CaHgO2 in R-3m, +3% uniaxial strain along [11-20] by r2SCAN → V/N 17.7 Å3/atom
Mo3Ir in Pm-3n, at 5 GPa by HSE06 (remark: without LO-TO splitting) → highest Γ-point phonon frequency 225 cm-1
YInS2 in R-3m by SOGGA (remark: without LO-TO splitting) → highest Γ-point phonon frequency 261 cm-1
BaAg2InSn in I-4m2 by PET-MAD-S 1.6 (machine-learned potential) → formation energy -0.36 eV atom⁻¹
AgSnSb2 in Cmmm by PBEsol → average v_F 8.641 10⁵ m/s, isotropic shear modulus μ (Hill approximation) 18.02 GPa, polycrystalline Young's modulus (Hill) 49.53 GPa, isotropic Poisson ratio (VRH) 0.374, polycrystalline longitudinal elastic wave velocity v_l 3.415 km/s, transverse acoustic velocity v_T in polycrystalline form 1.532 km/s
BaInO3 in Pm-3m by HSE06 → calculated energy gap 0.00 eV
trigonal As5In6P in P3m1, no. 156 by r2SCAN → volumetric mass density 5.406 g cm⁻³, average nearest-neighbor distance ⟨d_NN⟩ 2.621 Å, a-axis length 4.286 Å, lattice parameter c 21.14 Å, avg. NN distance at the In site (4 neighbors) 2.631 Å
Li2Tl2STeSe2 in P1 by HSE06 → average bond length from Se to its 4 closest atoms 2.622 Å
monoclinic CsI2 in C2/m, no. 12, +2% biaxial strain in the (100) plane by HSE06 → calculated energy gap 2.36 eV
trigonal HfS6Se4Sn4 in P3m1, no. 156, -1.5% biaxial strain in the (0001) plane by r2SCAN+D3(BJ) → strain energy per atom 5.314 meV atom⁻¹, avg. in-plane stress (+ = tension) -2.429 GPa
PdCu3 in P63/mmc by PBEsol → calculated energy gap 0.00 eV; vs observed: PdCu3 (Fm-3m): band gap = 0 eV (a metal, no gap)
tetragonal IrO2 in P4_2/mnm, no. 136 by mBEEF → density of electronic states g(E) within roughly 0.2 eV on either side of the Fermi level 0.484 states/eV per atom
rhombohedral Cl6INa in R-3, no. 148 by PBEsol+SOC → elastic constant C33 21.53 GPa, elastic constant C44 6.07 GPa, isotropic Poisson ratio (VRH) 0.293, polycrystalline longitudinal elastic wave velocity v_l 2.564 km/s, transverse acoustic velocity v_T in polycrystalline form 1.387 km/s, θ_D from the mean sound velocity 152.4 K
cubic CTe in P2_13, no. 198 by HSE06 → calculated energy gap 0.00 eV
hexagonal Mo3Ta4 in P6/mmm, no. 191, on the lattice of Ta4Cr3 by HSE06 → calculated energy gap 0.00 eV
orthorhombic Cd3MgO4 in Pmmm, no. 47 by PBEsol → wavenumber of the lowest-lying optical phonon at the Brillouin zone centre (negative if imaginary) 83.48 cm-1
B2AsSb in P-4m2, +3% shear strain between [100] and [001] by r2SCAN (remark: without LO-TO splitting) → highest Γ-point phonon frequency 683 cm-1
orthorhombic Ag5Ir in Cmmm, no. 65 by HSE06 (remark: without LO-TO splitting) → highest Γ-point phonon frequency 176 cm-1
tetragonal Mg4O5Zn in I4/m, no. 87 by PBEsol (remark: without LO-TO splitting) → highest Γ-point phonon frequency 522 cm-1
tetragonal Se5SnZn4 in I-4m2, no. 119 by HSE06 → V/N 25.6 Å3/atom
rhombohedral AgCa2F6Li in R3, no. 146 by PET-MAD-S 1.6 (machine-learned potential) → bulk modulus K 58 GPa
tetragonal AlMoSb in I4mm, no. 107 by PBEsol+DMFT → maximum long-time d-shell magnetic moment in the paramagnetic phase 0.053 μ_B, largest unscreened (instantaneous) d-shell local moment 1.711 μ_B, m*/m_band 1.082
rhombohedral S2SeTe2Zn5 in R3m, no. 160, +1.5% uniaxial strain along [1-100], other dimensions held by r2SCAN (remark: without LO-TO splitting) → highest Γ-point phonon frequency 323 cm-1
monoclinic Al3AsInSb3 in Cm, no. 8, at 1 GPa by PBE0-1/3 → calculated energy gap 2.11 eV
trigonal GeSn in P-3m1, no. 164, at 1 GPa by GFN1-xTB (tight binding) → V/N 28.0 Å3/atom
trigonal Ca2Cl2S in P-3m1, no. 164 by r2SCAN+D3(BJ) → effective mass of electrons 0.66 m_0
ReRh2 in Cmcm by vdW-DF-cx → density of electronic states g(E) within roughly 0.2 eV on either side of the Fermi level 0.641 states/eV per atom
ZrTaSn in P4/nmm by HISS → density of electronic states g(E) within roughly 0.2 eV on either side of the Fermi level 0.349 states/eV per atom
hexagonal GaP by PET-OMAD-S (machine-learned potential) → θ_D from the mean sound velocity 397.5 K; vs observed: GaP (sphalerite, F-43m): Debye temperature = 446 K
Ag2CdGeSeTe3 in Cm by PBEsol → formation energy -0.14 eV atom⁻¹
hexagonal Sc2SeTe in P-6m2, no. 187, +3% uniaxial strain along [0001] by PET-OMAD-S (machine-learned potential) → V/N 22.2 Å3/atom
LaSc5O9 in Cm, -1.6% uniaxial strain along [010] by HSE06 → calculated energy gap 4.66 eV